Computed values

Sr2Mg3Se5 (R-3m) (carriers: holes, level: amset, length: 16, thickness: 5, oxide: 1, gates: 2, supply: 0.7, off: -8) was studied in DEVSIM, from AMSET on r²SCAN's bands, where its p-channel I_ON equals 589 μA/μm.